Compound & Symmetry & System & Theory & Result \\
\hline
CaLaPdSn2 & C2/m & - & r²SCAN & real dielectric function ε1(633 nm) 5.1; optical dielectric constant (imaginary part, 633 nm) 17 \\
Ti2Ni2Cu2InAl & P-4m2 & - & r²SCAN & nearest-neighbour bond length d(Ni–Al) 2.54 Å; nearest-neighbour bond length d(Ti–Cu) 2.54 Å; nearest-neighbour bond length d(Ti–Ni) 2.54 Å; nearest-neighbour bond length d(Cu–In) 2.68 Å \\
Ca5Zn4Al & P4/mmm & - & r²SCAN & resistivity × MFP, worst axis 13.5 ×10⁻¹⁶ Ω m² \\
La2Ir4InGe3 & P-4m2 & - & r²SCAN & real dielectric function ε1(633 nm) 3.7; optical dielectric constant (imaginary part, 633 nm) 17 \\
PtGeTe & Pca2_1 & - & r²SCAN & atomic volume 20.9 Å³ per atom \\
Ca2Cu3Zn & Fmmm & - & r²SCAN & 450 nm reflectance 56 %; 550 nm reflectance 65 %; 633 nm reflectance 65 %; 650 nm reflectance 65 % \\
YV2B6 & P6/mmm & - & r²SCAN & ε″ (interband, 0.5 eV) 26; ε″ (interband, 0.75 eV) 25; ε″ (interband, 1 eV) 19; ε″ (interband, 1.25 eV) 24; ε″ (interband, 1.5 eV) 22; ε″ (interband, 2 eV) 20 \\
Ca2Mg12In7 & P-3 & - & r²SCAN & bulk modulus B 42 GPa \\
YPSe4 & P2_1/c & - & r2SCAN+rVV10 & hole effective mass along the b axis 0.87 m0; effective hole mass along a direction tilted 16° from the c axis 1.5 m0; hole effective mass at 16° from the a* axis 4.8 m0 \\
Na6HCl5 & C2/m & - & r²SCAN & average Bader charge of Na 0.88 e; average Bader charge of H -0.82 e; average Bader charge of Cl -0.89 e \\
Y2TiIr4Ge3 & P-4m2 & - & r²SCAN & per-atom electron population of the occupied Ge(4s) states 1.4; occupied Ge 4s band centre relative to EF -9.82 eV; per-atom electron population of the occupied Ge(4p) states 2.9; occupied Ge 4p band centre relative to EF -4.18 eV \\
EuY2TaO7 & Cmcm & 151Eu Mössbauer resonance & r²SCAN & Eu isomer shift relative to EuF3 -0.1 mm/s \\
Ba5AgAu2 & I4/mcm & - & r²SCAN & per-atom electron population of the occupied Ba(5p) states 6.0; occupied Ba 5p band centre relative to EF -14.59 eV; per-atom electron population of the occupied Ag(4d) states 9.9; occupied Ag 4d band centre relative to EF -4.63 eV; per-atom electron population of the occupied Au(5d) states 9.8; occupied Au 5d band centre relative to EF -4.73 eV \\
PdF2 & P2_1/c & - & r2SCAN+rVV10 & in-plane effective electron mass m*e,∥ 2.4 m0; electron density-of-states effective mass 3.6 m0; effective conduction band density of states (300 K) 1.7e+20 per cm³; energy difference between the first and second conduction bands 0.77 eV; hole effective mass 3.0 m0; hole eff. mass (in-plane) 4.2 m0 \\
IrH2Br6 & C2/c & - & r2SCAN+rVV10 & energy above hull (E_hull) 46 meV/atom; E_coh 2.59 eV/atom; crystal density 4.89 g cm⁻³; ΔHf (incl. SOC) -0.251 eV/atom \\
Pd4CuAl & Cmmm & - & r²SCAN & nearest-neighbour bond length d(Pd–Cu) 2.56 Å; nearest-neighbour bond length d(Pd–Al) 2.57 Å \\